First-principles data

Within r²SCAN, NaIn3P2Te2 (space group P-4m2) is found to have an enthalpy of formation of -0.5 eV/atom. Within vdW-DF3-opt2, GaNbCN (space group P-6m2) is found to have an enthalpy of formation of -0.1 eV/atom. Zn4Cd2S3Se3 (space group P3m1) was studied in PBEsol, where its enthalpy of formation equals -0.6 eV/atom. Within LDA, MgGaAlO4 (space group R3m) is found to have an enthalpy of formation of -2.6 eV/atom. Within r²SCAN, Na2GaI3 (space group C2/m) (C2/m order) is found to have an enthalpy of formation of -1.2 eV/atom. Within r²SCAN, GaNbZrC (space group P-6m2) is found to have an enthalpy of formation of -0.8 eV/atom. Within optPBE-vdW, Co5Ni3Cu2 (space group Amm2) (remark: doubtful: it includes the strain energy of another functional's geometry) is found to have an enthalpy of formation of 0.1 eV/atom. Within rev-vdW-DF2, CrMn2S6 (space group C2/m) is found to have an enthalpy of formation of -0.7 eV/atom. Within PBEsol, Ca2ZnSb2 (space group C2/m) is found to have an enthalpy of formation of -0.7 eV/atom. Within r²SCAN, Zn3Au4Mn2 (space group C2/m) is found to have an enthalpy of formation of -0.2 eV/atom. Within r²SCAN+D3(BJ), Hf4S4Se3Te (space group P3m1) is found to have an enthalpy of formation of -1.6 eV/atom. AuIrRh2Mg4 (space group R-3m) was studied in r²SCAN, where its enthalpy of formation equals -0.5 eV/atom. Within PET-OMat-S+D3(BJ) (machine-learned potential), In2NaAgTe4 (space group I-4) is found to have an enthalpy of formation of -0.3 eV/atom. Li5AsO5 (space group C2/m) was studied in PBEsol, where its enthalpy of formation equals -1.9 eV/atom. Li6MoO6 (space group R-3) was studied in HSE06, where its enthalpy of formation equals -2.1 eV/atom. CdHg2S2Se (space group R3m) was studied in WC, where its enthalpy of formation equals -0.4 eV/atom. AgDySe2 (space group R-3m) was studied in MACE-MPA-0 (machine-learned potential), where its enthalpy of formation equals -1.2 eV/atom. Co3AlCu2 (space group Amm2) was studied in HSE06 (remark: doubtful: it includes the strain energy of another functional's geometry), where its enthalpy of formation equals -0.1 eV/atom. Within PET-OMat-S+D3(BJ) (machine-learned potential), Sn2Zr2S7Se (space group P3m1) is found to have an enthalpy of formation of -1.1 eV/atom. TiZnBr6 (space group R-3) was studied in PET-MAD-S 1.6 (machine-learned potential), where its enthalpy of formation equals -1.2 eV/atom. Within SevenNet-l3i5 (machine-learned potential), Ru2LaNaO6 (space group P4/mmm) is found to have an enthalpy of formation of -1.6 eV/atom. Within PBEsol, FeCe2O4 (space group I4/mmm) is found to have an enthalpy of formation of -2.6 eV/atom. Ni2CoTa (space group P4/mmm) was studied in PBEsol, where its enthalpy of formation equals -0.3 eV/atom. Within r²SCAN+D3(BJ), C2H10N2OTe3W (space group P2_1/c) is found to have an enthalpy of formation of -0.3 eV/atom. MgLi3Ir8Ge4 (space group I4/mmm) was studied in r²SCAN, where its enthalpy of formation equals -0.3 eV/atom. Within HSE06, HfBaP2 (space group R-3m) (remark: doubtful: it includes the strain energy of another functional's geometry) is found to have an enthalpy of formation of -1.3 eV/atom. Within r²SCAN+SOC, HfPo (space group P6_3/mmc) is found to have an enthalpy of formation of 0.0 eV/atom. ZnRh4Zr2Ti (space group R-3m) was studied in PET-MAD-S 1.6 (machine-learned potential), where its enthalpy of formation equals -0.8 eV/atom. Al2Pt2Co (space group Imm2) was studied in r²SCAN, where its enthalpy of formation equals -0.5 eV/atom. Within PBEsol, Ti5Sc3N8 (space group R-3m) is found to have an enthalpy of formation of -2.0 eV/atom. Within RPA@r²SCAN, NiTeBr (space group R3m) (remark: doubtful: it includes the strain energy of another functional's geometry) is found to have an enthalpy of formation of -0.3 eV/atom. Within PET-OMat-S (machine-learned potential), Hg2Cd2SeTe3 (space group Cm) is found to have an enthalpy of formation of -0.3 eV/atom.